Simulation summary

Crystal & Space group & Case & Theory & m$_{e}$* [mₑ] \\
\hline
HfO$_{2}$ & Pa$\bar{3}$ & constrained to the PtO$_{2}$ lattice & WC & 0.56 \\